Computed values

- V3Tl5O12 (C2/c): r²SCAN+U shear modulus G 26 GPa, modulus of elasticity in tension 70 GPa
- InTaS2 (P-6m2): DFT (r2SCAN) shear modulus G 32 GPa, modulus of elasticity in tension 81 GPa
- NiMgO2 (R-3m): r²SCAN+U+rVV10 shear modulus G 124 GPa, modulus of elasticity in tension 306 GPa
- As2O2S (P1): r²SCAN+rVV10 shear modulus G 7 GPa, modulus of elasticity in tension 18 GPa
- Ti4GeB4N (R3m): DFT (r2SCAN) shear modulus G 172 GPa, modulus of elasticity in tension 410 GPa
- CuBiO2 (P2_1/m): r²SCAN+U shear modulus G 22 GPa, modulus of elasticity in tension 57 GPa
- Cd2Si3Se7S (P1): DFT (r2SCAN) shear modulus G 16 GPa, modulus of elasticity in tension 42 GPa
- Bi2O2ICl (P4/nmm): r²SCAN+rVV10 shear modulus G 26 GPa, modulus of elasticity in tension 67 GPa
- KNaTaWO6 (R3m): DFT (PBEsol) shear modulus G 120 GPa, modulus of elasticity in tension 303 GPa
- TlBiTe2 (thallium bismuth telluride) (Fd-3m): r²SCAN+rVV10 shear modulus G 22 GPa, modulus of elasticity in tension 54 GPa
- Zr3LiN4 (Pm-3m): DFT (r2SCAN) shear modulus G 175 GPa, modulus of elasticity in tension 422 GPa
- Be2PtPd (P4/mmm): DFT (r2SCAN) shear modulus G 85 GPa, modulus of elasticity in tension 223 GPa
- AlNaK2H6 (Fm-3m): r²SCAN+rVV10 shear modulus G 26 GPa, modulus of elasticity in tension 61 GPa
- Mg7Sc2N (P-3m1): DFT (r2SCAN) shear modulus G 32 GPa, modulus of elasticity in tension 79 GPa
- GaZnCu2Si2P3S3 (P3_1): r²SCAN+rVV10 shear modulus G 50 GPa, modulus of elasticity in tension 127 GPa
- In2AgNaSe4 (R-3m): DFT (r2SCAN) shear modulus G 22 GPa, modulus of elasticity in tension 58 GPa
- NH3OF4 (P1): r²SCAN+rVV10 shear modulus G 6 GPa, modulus of elasticity in tension 16 GPa
- SnAs (tin arsenide) (C2/m): DFT (r2SCAN) shear modulus G 17 GPa, modulus of elasticity in tension 42 GPa
- RaPo (Fm-3m): r²SCAN+rVV10 shear modulus G 15 GPa, modulus of elasticity in tension 39 GPa
- Ti2CoCaO6 (R3): r²SCAN+U shear modulus G 70 GPa, modulus of elasticity in tension 185 GPa
- La2Cu2O5 (Pbam): r²SCAN+U shear modulus G 59 GPa, modulus of elasticity in tension 154 GPa
- Nb2Bi4SrO11Te (Pmc2_1): DFT (r2SCAN) shear modulus G 45 GPa, modulus of elasticity in tension 109 GPa
- Nb17V6Tc8O16 (P4mm): DFT (r2SCAN) shear modulus G 140 GPa, modulus of elasticity in tension 356 GPa
- Ca2RuC18H18Br6 (P-3): r²SCAN+rVV10 shear modulus G 31 GPa, modulus of elasticity in tension 76 GPa
- LiCdIn2 (P4/mmm): DFT (r2SCAN) shear modulus G 16 GPa, modulus of elasticity in tension 43 GPa
- Hf2BiPrO7 (Ima2): DFT (r2SCAN) shear modulus G 75 GPa, modulus of elasticity in tension 188 GPa
- GaMgSiAs3 (C222_1): r²SCAN+rVV10 shear modulus G 37 GPa, modulus of elasticity in tension 93 GPa
- Pr4OsTl (F-43m): DFT (r2SCAN) shear modulus G 23 GPa, modulus of elasticity in tension 61 GPa
- Mg3Rb2Te4 (C222): r²SCAN+rVV10 shear modulus G 10.9 GPa, modulus of elasticity in tension 27.8 GPa
- PbNi2Mg (Fm-3m): DFT (r2SCAN) shear modulus G 37 GPa, modulus of elasticity in tension 100 GPa
- AlTiMg2B8 (P6/mmm): DFT (r2SCAN) shear modulus G 149 GPa, modulus of elasticity in tension 352 GPa
- Y4AsSe3 (P6_3/mmc): DFT (PBEsol) shear modulus G 45 GPa, modulus of elasticity in tension 115 GPa